Calculated properties

Pt9Fe2Mn [P4/mmm, No. 123] by GGA-PBEsol (remark: not the ground state) => bulk modulus 254 GPa
WAu7 [Fm-3m] by PET-OMat-S (machine-learned potential) => volume 17.7 Å³ per atom
SnPt2S2Se4 [P3m1] by vdW-DF3-opt1 => density of states within about 0.2 eV of the Fermi level 0.123 states/eV per atom
GaAlO3 [C2/c, No. 15] by PET-OMAD-S (machine-learned potential) => volume 9.9 Å³ per atom
Sn2CrO6 [P42/mnm, No. 136], ε_[110] = -2.4%, uniaxial by HSE => largest spin moment on one atom 2.063 μB
Li2Ba2BiSb [Imma], +1% biaxial strain in the (001) plane by evGW@r2SCAN => calculated smallest direct gap 0.921 eV
Ga2CoIr2FeHf2 [P-4m2, No. 115] by MACE-MPA-0 (machine-learned potential) => energy of formation -0.60 eV per atom
C10H10Cl2CdN6O2 [P-1] by DFT-LDA (remark: doubtful: it includes the strain energy of another functional's geometry) => energy of formation -0.42 eV per atom
Pd3Co [P63/mmc, No. 194] by GGA-PBEsol => net moment 0.78 μB per atom [experimental value: Pd3Co (phase not stated): saturation moment per atom 0.84 μB]
SnGeSi3 [Imm2] by PET-OMat-S (machine-learned potential) => volume 23.8 Å³ per atom
CdZnO2 [P3m1], -0.5% uniaxial strain along [1-100] by r²SCAN => volume 14.0 Å³ per atom
ordered CdSe0.5Te0.5 [P4/nmm, No. 129], ε_[100] = +1.5%, uniaxial by GGA-PBEsol => density of states within about 0.2 eV of the Fermi level 0.338 states/eV per atom, energy relative to the unstrained cell 0.994 meV/atom, uniaxial stress, positive in tension 0.787 GPa
HgSn3STe3 [R3m, No. 160] by HSEsol => calculated band gap 0.00 eV
AlHg5Ag4 [P4/mmm, No. 123] by MS-B86bl (remark: doubtful: it includes the strain energy of another functional's geometry) => energy of formation 0.04 eV per atom
Sn3AlLa12 [P4/mmm, No. 123] by HSE (remark: doubtful: it includes the strain energy of another functional's geometry) => energy of formation -0.47 eV per atom
AgHfSi2 [P4/nmm, No. 129] by HSE => lowest optical phonon at the zone centre (negative if imaginary) 61.57 cm⁻¹
AlNiMg2 [P63/mmc, No. 194], +1.5% strain along [1-100], no Poisson relaxation by HSE => density of states within about 0.2 eV of the Fermi level 0.268 states/eV per atom, energy relative to the unstrained cell 1.411 meV/atom, uniaxial stress, positive in tension 1.985 GPa
In2Ag2Te3S [C2, No. 5] by GGA-PBEsol => density 5.873 g/cm³, mean distance to the nearest neighbour 2.596 Å, lattice constant a 13.77 Å, lattice constant b 6.293 Å, lattice constant c 6.243 Å, β of the conventional cell 115.9 °
CrAs [I41md, No. 109], fixed VAs cell by WC => calculated band gap 0.00 eV [experimental value: unstrained CrAs (MnP type, Pnma): band gap 0 eV (a metal, no gap)]
GaCuBeSe3 [Cc, No. 9] by HSE => calculated band gap 2.16 eV
PaRbF6 [Cmme, No. 67] by PBE0 => calculated smallest direct gap 7.304 eV
SnPtU [P-62m, No. 189], ε_[1-100] = +0.5%, uniaxial by HSE => calculated band gap 0.00 eV
CaCuFeGe2 [I-4m2], +1.2% biaxial strain in the (001) plane by SevenNet-l3i5 (machine-learned potential) (remark: not the ground state) => energy relative to the unstrained cell 1.501 meV/atom, mean in-plane stress, positive in tension 1.130 GPa
Sn7Au2Ca [I4/mmm, No. 139], ε_[001] = +1.5%, uniaxial by HSE => density of states within about 0.2 eV of the Fermi level 0.390 states/eV per atom